Calculated properties

According to transition-state theory on r2SCAN+rVV10, the reaction Ru(EtCp)(NC4H4) → Ru(EtCp)* + NC4H4* (Ru(EtCp)(NC4H4) = (ethylcyclopentadienyl)(pyrrolyl)ruthenium) at a full inhibitor layer of butanethiol (bound by BuSH → C4H9S* + ½ H2; 5.6 per nm²), less one molecule per cell, on TiN (100), bare (1.78 nm² surface unit cell, gas-phase pressure of 10 Pa) (remark: not checked against measurements; from a constrained structure, not a true saddle; the reference layer relaxed to a lower form; with estimated vibrations) has a lg(A/s⁻¹) for the forward reaction of the adsorbed reactant, T = 250 °C of 12.9 and a log10 of the first-order rate constant for reaction of the adsorbed species, in s⁻¹, at 250 °C of -31.0.
According to transition-state theory on rev-vdW-DF2//r2SCAN+rVV10, the reaction O-H* + Mo(NMe2)4 → O-Mo(NMe2)3* + HNMe2 (Mo(NMe2)4 = tetrakis(dimethylamido)molybdenum) at a full inhibitor layer of bis(dimethylamino)dimethylsilane (bound by SiMe2(NMe2)2 + H* → SiC4H12N* + C2H7N; 2.1 per nm²), less one molecule per cell, on OH-terminated amorphous SiO2 (4.1 OH nm⁻²) (1.45 nm² surface unit cell, gas-phase pressure of 10 Pa) (remark: not checked against measurements; one patch of a glass that a learned potential made; the reference layer relaxed to a lower form; the slab has a lower form; with estimated vibrations) has a lg(r_net / s⁻¹) per site, competing pathways excluded, T = 150 °C of -2.8, a lg(r_net / s⁻¹) per site, competing pathways excluded, T = 250 °C of -3.0 and a lg(r_net / s⁻¹) per site, competing pathways excluded, T = 350 °C of -3.1.
According to transition-state theory on optB88-vdW//r2SCAN+rVV10, the reaction Ru(tmm)(CO)3 → Ru(tmm)(CO)2* + CO* (Ru(tmm)(CO)3 = tricarbonyl(trimethylenemethane)ruthenium) at a full inhibitor layer of 1,3-dimethylimidazol-2-ylidene (bound by IMe → C5H7N2* + ½ H2; 3.4 per nm²), less one molecule per cell, on bare copper(111) (1.48 nm² surface unit cell, gas-phase pressure of 10 Pa) (remark: not checked against measurements; the inhibitors move aside, over an unknown barrier; with estimated vibrations) has a log10 of the first-order rate constant for reaction of the adsorbed species, in s⁻¹, at 250 °C of -1.6, a log10 of the reverse rate constant in s⁻¹ at 250 °C of 5.3 and a log10 of the site-normalised forward rate (s⁻¹) at 250 °C, reverse step neglected of -9.6.
According to transition-state theory on r2SCAN+rVV10 (no better than guessing on published processes), the initial uptake of (2,4-dimethylpentadienyl)(ethylcyclopentadienyl)ruthenium with no inhibitor on bare cubic TaN(100), distorted versus amorphous SiO2 with 4.1 OH per nm² (p_precursor = 10 Pa) (remark: this method missed its lab check on sticking probabilities; first steps on ideal surfaces, not a film's selectivity; one patch of a glass that a learned potential made; the limits are for a further step that takes 1 s or no time; the slab has a lower form; this approach missed its lab check on selectivity; uptake on SiO2 is rough; uptake on TaN(100) may be too high) has a lower bound on log10 of the TaN(100):SiO2 uptake-rate ratio at 150 °C of 0.0 and an upper limit of lg(R_TaN(100)/R_SiO2) at T = 150 °C of 7.8.
At the transition-state theory on r2SCAN+rVV10 level, tricarbonyl(trimethylenemethane)ruthenium adsorbed on a full inhibitor layer of butyl(dimethylamino)dimethylsilane (bound by SiMe2(nBu)(NMe2) → SiC8H20N* + ½ H2; 1.9 per nm²) on bare ruthenium(0001) (1.57 nm² surface unit cell, gas-phase pressure of 10 Pa) (remark: not checked against measurements; it binds more strongly between the inhibitors; with estimated vibrations) shows a log₁₀ of the equilibrium fractional surface coverage of the undissociated molecule at 250 °C, reactions excluded of -11.5.
At the r2SCAN+rVV10 level, the reaction Mo(NMe2)3* + H2 → MoH(NMe2)2* + HNMe2 on Si(100)-(2×1), with one H on each dimer atom, carrying the product of Si-H* + Mo(NMe2)4 → Si-Mo(NMe2)3* + HNMe2 (supercell area of 1.18 nm²) (remark: the precursor's own reaction is doubtful) shows a final-state (FS) bond length of the new Mo–H bond of 1.86 Å.
At the r2SCAN+rVV10 level, the reaction Hf(NMe2)4 → C8H23HfN4* + H* (by C-H scission; Hf(NMe2)4 = tetrakis(dimethylamido)hafnium) at a full inhibitor layer of 1-hexene (bound by BuCHCH2 → C6H11* + ½ H2; 3.4 per nm²), less one molecule per cell, on bare tungsten(110) (supercell area of 1.48 nm²) shows a QTAIM charge of the reacting W atom at the transition state of 0.27 e, a QTAIM charge of the reacting C atom at the transition state of 0.27 e and a QTAIM charge of the reacting H atom at the transition state of -0.24 e.
According to transition-state theory on ωB97M-V//r2SCAN+rVV10, the reaction O-H* + Hf(NMe2)4 → O-Hf(NMe2)3* + HNMe2 (Hf(NMe2)4 = tetrakis(dimethylamido)hafnium) at a full inhibitor layer of FC6H4NH2 (bound by FC6H4NH2 + OH* → C6H5NF* + H2O; 3.3 per nm²), less one molecule per cell, on amorphous HfO2 with 6.7 OH per nm² (1.19 nm² cell, gas at 10 Pa) (remark: not checked against measurements; one patch of a glass that a learned potential made; with estimated vibrations) has an Arrhenius activation energy E_a with the adsorbed state as initial state, T = 250 °C of 0.66 eV, a log10 of the first-order rate constant for reaction of the adsorbed species, in s⁻¹, at 250 °C of 2.8, a log10 of the reverse rate constant in s⁻¹ at 250 °C of 4.5 and a decadic logarithm of the reaction probability per incident molecule at 250 °C of -4.9.
According to ωB97M-V//r2SCAN+rVV10, the reaction [C6H5O]* + HfCl4 → Cl* + [C6H5O]HfCl3 at a full inhibitor layer of phenol (bound by phenol → C6H5O* + H*; 1.7 per nm²), less one molecule per cell, on non-crystalline Si3N4 with 4.3 surface NH2 and 4.3 surface NH per square nanometer (supercell area of 1.16 nm²) (remark: not checked against measurements; its edge-sharing tetrahedra may be unusually reactive; one patch of a glass that a learned potential made; the slab has a lower form) has a final-state energy with products adsorbed, relative to reactants at infinite separation of -1.03 eV and a reaction energy including product desorption, relative to the separated reactants of 0.33 eV.
At the r2SCAN+rVV10 level, the reaction Si(OH)(OtBu)3 → Si(OH)(OtBu)2* + OtBu* (Si(OH)(OtBu)3 = tris(tert-butoxy)(hydroxy)silane) at a full inhibitor layer of aniline (bound by aniline → C6H6N* + ½ H2; 2.6 per nm²), less one molecule per cell, on bare molybdenum(110) (supercell area of 1.54 nm²) shows a QTAIM charge of the reacting Mo atom at the transition state of 0.42 e, a QTAIM charge of the reacting Si atom at the transition state of 2.16 e and a QTAIM charge of the reacting O atom at the transition state of -1.18 e.
According to rev-vdW-DF2//r2SCAN+rVV10, the reaction [C5H14NSi]* + HfCl4 → Cl* + [C5H14NSi]HfCl3* at a full inhibitor layer of (dimethylamino)trimethylsilane (bound by SiMe3(NMe2) → SiC5H14N* + ½ H2; 1.9 per nm²) on bare cubic TaN(100), distorted (1.54 nm² cell) (remark: not checked against measurements; from a constrained structure, not a true saddle; its electronic state is in doubt; other bonds change too; the ideal slab's distortion is peculiar to this cell; the true top may be higher) has an apparent activation energy relative to the separated reactants of 1.64 eV and an activation energy from the adsorbed state of 3.85 eV.
At the transition-state theory on rev-vdW-DF2//r2SCAN+rVV10 level, the reaction Ru(acac)(CO)2* + H2 → RuH(CO)2* + Hacac on Cu2O(100) with 5.6 bridging OH per nm² (a model of copper's native oxide), carrying the product of O-H* + Ru(acac)2(CO)2 → O-Ru(acac)(CO)2* + Hacac (1.43 nm² surface unit cell, gas-phase pressure of 10 Pa) (remark: not checked against measurements; a lower path may exist; the precursor's own reaction is doubtful; the reference surface relaxed to a lower form; the surface rearranged as it relaxed) shows an Arrhenius activation energy E_a with the adsorbed state as initial state, T = 250 °C of 1.26 eV, a log10 of the first-order rate constant for reaction of the adsorbed species, in s⁻¹, at 250 °C of 0.5, a log10 of the reverse rate constant in s⁻¹ at 250 °C of -0.4 and a decadic logarithm of the reaction probability per incident molecule at 250 °C of -10.9.